Computed values

When the (Mg<sub>Al</sub>–Y<sub>Al</sub>) defect complex in alpha-alumina (charge +1, spin 1, about C1 symmetry, nucleus: O with 3 Al at 1.88 to 2.13 Å, with the most spin) is calculated with HSE06, the site-projected net spin of p character (PAW sphere) is 0.603 electrons.
When the Se<sub>O</sub> defect in monoclinic zirconia (charge +3, spin 1/2, on the O site with 3 Zr at a mean 2.09 Å, about C1 symmetry, nucleus: O with 4 Zr at 2.11 to 2.33 Å, 3.07 Å from the atom with the most spin) is calculated with HSE06 (remark: this charge is never the stable one), the site-projected net spin of p character (PAW sphere) is 0.010 electrons.
We ran HSE06 on the (Fe<sub>Ga</sub>–O<sub>N</sub>) defect complex in gallium nitride (charge 0, spin 2, about Cs symmetry, nucleus: O with 3 Ga at 1.96 to 1.98 Å and 1 Fe at 2.20 Å, part of the defect, 2.2 Å from the atom with the most spin) and found that its site-projected net spin of p character (PAW sphere) is 0.025 electrons.
When the (Al<sub>Y</sub>–N<sub>O</sub>) defect complex in cubic yttrium oxide [No. 206] (charge 0, spin 1/2, on the Y site with 6 O at a mean 2.28 Å, about C1 symmetry, nucleus: O with 3 Y at 2.17 to 2.20 Å, 2.83 Å from the atom with the most spin) is calculated with HSE06, the site-projected net spin of p character (PAW sphere) is 0.039 electrons.
When the (Mg<sub>Ti</sub>–H<sub>i</sub>) defect complex in rutile titanium dioxide (charge 0, spin 1/2, about C1 symmetry, nucleus: O with 3 Ti at 1.93 to 1.98 Å, 2.69 Å from the atom with the most spin) is calculated with HSE06 (remark: this charge is never the stable one), the site-projected net spin of p character (PAW sphere) is 0.019 electrons.
We ran HSE06 on the (Sn<sub>Hf</sub>–Y<sub>Hf</sub>) defect complex in monoclinic hafnium oxide (charge 0, spin 1/2, about C1 symmetry, nucleus: O with 3 Hf at 2.16 to 2.20 Å and 1 O at 2.23 Å, with the most spin) and found that its site-projected net spin of p character (PAW sphere) is 0.505 electrons.
When the (Ga<sub>Hf</sub>–N<sub>O</sub>) defect complex in ordered Hf<sub>0.5</sub>Zr<sub>0.5</sub>O<sub>2</sub> [No. 7] (polar orthorhombic phase, Hf and Zr in alternate (001) planes, charge +1, spin 1/2, on the O site with 2 Hf and 1 Zr at a mean 2.11 Å, about C1 symmetry, nucleus: O with 2 Zr at 2.03 to 2.16 Å and 1 Hf at 2.10 Å, 2.61 Å from the atom with the most spin) is calculated with HSE06, the site-projected net spin of p character (PAW sphere) is 0.025 electrons.
When Cu on Hf's site in HfSiO4 [I41/amd] (charge -1, spin 1, about C2v symmetry, nucleus: O with 1 Si at 1.62 Å, 1 Cu at 2.18 Å and 1 Hf at 2.19 Å, 2.18 Å from the atom with the most spin, mean of 2 alike) is calculated with HSE06, the site-projected net spin of p character (PAW sphere) is 0.054 electrons.
When N on O's site next to N on O's site in Si2N2O [Cmc21] (charge -1, spin 1/2, about Cs symmetry, nucleus: N with 2 Si at 1.70 Å, part of the defect and with the most spin) is calculated with HSE06 (remark: this charge is never the stable one), the site-projected net spin of p character (PAW sphere) is 0.522 electrons.
When the (Li<sub>Ga</sub>–N<sub>O</sub>) defect complex in β-gallium oxide (charge 0, spin 1/2, on the O site with 3 Ga at a mean 1.91 Å and the Ga site with 6 O at a mean 2.00 Å, about C1 symmetry, nucleus: N with 1 O at 1.36 Å and 2 Ga at 1.94 to 2.11 Å, part of the defect and with the most spin) is calculated with HSE06, the site-projected net spin of p character (PAW sphere) is 0.493 electrons.